Computed values

When the reaction cyclo[CH(SiCl)CHCHCHCH]* → cyclo[CH(Si)CHCHCHCH]* + Cl* on Si-terminated ZrSi2(021) (axes c < a < b) is calculated with rev-vdW-DF2, the Cl–Si distance in the transition state, breaking bond is 2.70 Å, the transition-state imaginary-mode wavenumber with immobile slab atoms, sign dropped is 113 cm^-1, the net QTAIM charge on the adsorbate in the transition state is -0.65 e and the ZPVE correction to the forward barrier height is -0.01 eV.
When the gas-phase ion-pair formation e⁻ + Sn(O)Me → SnMe⁺ + O⁻ + e⁻ is calculated with r²SCAN-D4//ωB97X-D3(BJ) (remark: not checked against measurements), the thermochemical threshold E_th(0 K) is 9.33 eV.
We ran HSE06-D3(BJ)//r²SCAN+rVV10 with a ωB97M-V cluster correction on the etch step (*O)3Si(OH) + H3PO4(g) → (*O)2Si(OH)(OPO(OH)2) + *OH (H3PO4 breaking the Si-O back bond) on amorphous SiO2 with 4.1 OH per nm² (at the Si that starts bonded to O at 1.59, O at 1.62, O at 1.64 and O at 1.65 Å, whose 1.65 Å bond breaks, 1.45 nm² cell) (remark: not checked against measurements; one patch of a glass that a learned potential made; one site of one small amorphous model; the surface is metastable, as it has a lower form) and found that its binding energy of the reactant to the surface (negative if bound) is -1.44 eV and its product energy relative to the separated reactants is -1.33 eV.
When the reaction Ru(Me-amd)(CO)2* → Ru(CO)2* + Me-amd* on Ru/Si-terminated CsCl-type RuSi(110) (Me-amd: N,N'-dimethylacetamidinate) is calculated with harmonic transition-state theory on RPBE//rev-vdW-DF2 (remark: the saddle has no imaginary mode on a rigid slab; the surface itself rearranges), the log10(k_f/s⁻¹) at 200 °C is 9.5, the log10(k_f/s⁻¹) at 300 °C is 10.2, the log10(k_f/s⁻¹) at 400 °C is 10.7 and the log10 of the reverse rate coefficient in s⁻¹ per surface site at 300 °C, for unit coverages of the reacting species is 8.6.
We ran harmonic transition-state theory on optB88-vdW//rev-vdW-DF2 on Si2H6* + Cl* → SiH3SiH2* + HCl* on Rh(111) predosed to 4.0 Cl per nm² (slab cell with a surface area of 1.01 nm²) (remark: the same calculation in rev-vdW-DF2 missed its lab check on clean surfaces' barriers; an adsorbed state may be short-lived; a bond is so stretched that an adsorbate may be little more than its pieces; the path may rise further; only an estimate, as no saddle converged; further bonds break past the saddle) and found that its log10 of the reverse rate coefficient in s⁻¹ per surface site at 300 °C, for unit coverages of the reacting species is -2.7.
We ran HSE on interstitial H near the a-HfO2/a-In3GaZn2O8 interface (depth of 6.2 Å in amorphous HfO2 from interface 2, 1 O neighbor(s) in charge state +1, 3 Hf neighbor(s) in charge state -1, E_F = E_VBM of a-In3GaZn2O8, referenced to molecular H2) (remark: one site in one model; not checked against measurements) and found that its defect formation energy in charge state +1 is -3.21 eV and its defect formation energy in charge state -1 is 4.54 eV.
When (cyclopentadienyl)tris(dimethylamido)hafnium adsorbed on amorphous Si3N4 with 4.3 NH2 and 4.3 NH per nm² (1.16 nm² cell) is calculated with r²SCAN+rVV10 (remark: a lower, reacted state exists; one patch of a glass that a learned potential made; the slab has a lower form), the nearest-neighbor distance from the molecule's N to surface H is 2.15 Å and the q_Bader of the adsorbed molecule is 0.00 e.
We ran transition-state theory on ωB97M-V//r²SCAN+rVV10 on the reaction O-[C3H9Si]* + Ru(EtCp)2 → O-Ru(EtCp)* + [C3H9Si]EtCp (Ru(EtCp)2 = bis(ethylcyclopentadienyl)ruthenium) at a full inhibitor layer of (dimethylamino)trimethylsilane (bound by SiMe3(NMe2) + H* → SiC3H9* + C2H7N; 3.4 per nm²) on Si(100)-(2×1):OH,H (one pair per dimer, OH confined to one side of the dimer row) (lateral cell area 1.18 nm², under 10 Pa of gas) (remark: not checked against measurements; from a constrained structure, not a true saddle; with estimated vibrations) and found that its log10 of the reactive sticking coefficient at 250 °C is -66.0.
When tetragonal (P42/nmc) Hf0.5Zr0.5O2 with Be on 3.12% of the cation sites and compensating vacancies on 1.56% of the O sites (clamped to the polar phase's (001) plane at +2% biaxial strain, in its own lowest orientation, one quasi-random Zr16Hf15BeO63 cell) is calculated with r²SCAN+rVV10 (remark: not checked against measurements; the tetragonal cell is distorted, and is tetragonal only on average), the min(a_pc, b_pc, c_pc) is 5.027 Å, the intermediate-length cell edge in the pseudocubic setting is 5.139 Å and the pseudocubic long-axis length is 5.349 Å.
We ran r²SCAN+rVV10 on the reaction Ru(EtCp)2 → C14H17Ru* + H* (by C-H scission; Ru(EtCp)2 = bis(ethylcyclopentadienyl)ruthenium) at a full inhibitor layer of butylphosphonic acid (bound by BuPO3H2 → PC4H10O3* + ½ H2; 5.4 per nm²), less one molecule per cell, on clean W(110) surface (in-plane cell area 1.48 nm²) (remark: not checked against measurements; an unconfirmed saddle; the reference layer relaxed to a lower form) and found that its saddle-point energy relative to the isolated reactants is 1.36 eV, its activation barrier relative to the adsorbed state is 1.94 eV and its shift of the transition-state energy by the inhibitor, inhibited less uninhibited surface, each at its best site is 5.39 eV.
We ran GGA-PBEsol on wurtzite Al0.67Sc0.33N containing 8.33 at.% boron relative to total cations ((0001) thin film under +1% biaxial strain, one quasirandom Al28Sc16B4N48 supercell) (remark: not checked against measurements) and found that its √(C_33^D/ρ) is 7.78 km s⁻¹.
When a Zn atom (bonded to 3 O; to 4 O without the defect; 1.53 Å from the defect) at an O vacancy holding one H (charge -1; as H on metal; the missing O was bonded to 2 Ga and 1 Zn; nearest metals Ga at 1.4 Å, Zn at 1.5 Å, Ga at 2.1 Å, Zn at 3.1 Å and Ga at 3.3 Å) in a-GaZnO (Ga:Zn = 2:1) is calculated with LAK on r²SCAN geometries (remark: such values missed their lab check; a learned potential made the glass; metals trap two of the electrons, and in HSE06 such forms are almost never as stable as charge +1), the C_Q(⁶⁷Zn) is 16.2 MHz.
We ran PW6B95-D3(BJ)//ωB97X-D3(BJ) on the initial complex formed by RuCl2(CO)3 and Si2H6 en route to Ru(SiH3)Cl(CO)3 and SiH3Cl via gas-phase silylation (singlet state) (remark: not checked against measurements) and found that its enthalpy relative to the separated reactants at 298 K is -74.5 kJ mol⁻¹.
We ran ωB97M-V//ωB97X-D3(BJ) on the gas-phase dissociative electron attachment e⁻ + HfBr(NMe2)2 → HfBr(NMe2)⁻ + NMe2 (remark: not checked against measurements) and found that its thermochemical threshold E_th(0 K) is 3.18 eV.
When the gas-phase reaction [GaMe2(OEt)]2 → 2 GaMe2(OEt) is calculated with PBE0-D3(BJ) (remark: not checked against measurements), the dissociation enthalpy (T = 298 K) is 183.9 kJ mol⁻¹ and the ΔS of reaction at T = 298 K and p = 1 bar is 216 J/(mol K).
We ran ωB97X-D3(BJ) on gaseous SiMe(NHMe) (name: methyl(methylamido)silicon) and found that its zero-point energy E_ZP is 2.491 eV.
When (0001)-oriented α-phase Al2O3 (initially adsorbate-free) with 2 Br substituted per O removed, at 2.9 O removed per nm² (1.37 nm² slab cell) is calculated with rev-vdW-DF2//r²SCAN+rVV10 (remark: a rebuilt layer, which a real surface needn't reach), the change in the vacuum level from the unmodified surface, with potentials aligned deep in the slab is 2.85 eV.
When HF(aq) + Y(OH)2(OHf(OH)3)(H2O)(aq) → HfF(OH)3(aq) + Y(OH)3(H2O)(aq) (purely implicit solvation in pure water, undissociated molecules at 1 M) is calculated with r²SCAN-D4/SMD//B3LYP-D4 (remark: checked against only a few measurements; the continuum hydrates HF too weakly), the G(products) − G(reactants) at 25 °C is -41.5 kJ mol⁻¹.
When the reaction H(surface) + 1/2 F2(g) → F(surface) + 1/2 H2(g) on 4H-SiC(0001), with one H on each top Si atom, after replacing 1.0 H per nm² by F (0.98 nm² slab cell) is calculated with rev-vdW-DF2//r²SCAN+rVV10 (remark: r2SCAN+rVV10 missed its lab check on metals; on the hexagonally stacked one of this polytype's two terraces), the average reaction energy from zero to this coverage is -4.00 eV.
We ran HSE on charge-compensated Gd/Ce co-doped polar orthorhombic Hf0.5Zr0.5O2 (Pca2_1) with Gd on 6.25% and Ce on 3.12% of cation sites and vacancies on 1.56% of O sites (zero stress, one Zr15Hf14Gd2CeO63 special quasirandom structure (SQS)) and found that its one third of the trace of the static dielectric tensor at fixed strain is 23.8, its static dielectric constant for E ∥ a (long axis), clamped cell is 20.4, its ε_22^S (static) is 25.0 and its static dielectric constant along the polar c axis at fixed strain is 25.9.
When the P_{O} defect in monoclinic zirconium dioxide (4e site, 3 Zr + 1 O neighbors, mean distance 2.21 Å) is calculated with HSE (remark: a further charge may be stable; not checked against measurements), the highest stable defect charge state is 5 e and the lowest charge state that is stable is -1 e.
When BN in F-43m (in tension along [100], other stresses relaxed) is calculated with r²SCAN, the minimum eigenvalue of the acoustic tensor at 22.5% tensile strain is 85.4 GPa and the minimum eigenvalue of the acoustic tensor at 25% tensile strain is 43.1 GPa.
We ran rev-vdW-DF2//r²SCAN+rVV10 on the ligand transfer F* + GeCl4 → Cl* + GeFCl3, which hands Cl to a top Al atom (originally bonded to 6 F) on (01-12) surface of α-AlF3 at its hexacoordinate site (1.92 nm² slab cell) (remark: not checked against measurements) and found that its initial-state adsorption energy E_ads (negative values indicate binding) is -0.54 eV, its ΔE_r from isolated reactants to desorbed products is 0.46 eV, its ΔE_rxn (separated reactants → adsorbed products, before desorption) is -0.66 eV and its product desorption energy is 1.12 eV.
We ran HSE on the Mg_{Ga} defect in monoclinic gallium(III) oxide (charge +1, spin 1, on the Ga site with 6 O at a mean 2.00 Å, about C1 symmetry, nucleus: Ga with 4 O at 1.81 to 1.90 Å, 3.34 Å from the atom with the most spin) (remark: the sign means little, as η is near 1) and found that its nuclear quadrupole coupling constant (NQCC) of gallium-69 is -28.2 MHz and its electric field gradient asymmetry parameter is 1.